Calculated properties

[HSE06@PBE] In2GaAlN4 in P3m1: computed band gap = 1.54 eV
[r²SCAN] SrAg2Hg (001) surface in Cmcm, 15.1 Å film: computed band gap = 0.00 eV
[HSE03] GeBi2Te4 in R-3m: computed band gap = 0.75 eV [measured: band gap = 0.18 eV]
[GGA-PBE] rock-salt LaSe (110) surface in Fm-3m, 17.0 Å film: computed band gap = 0.00 eV [measured: bulk LaSe (NaCl type, Fm-3m): band gap = 0 eV (a metal, no gap)]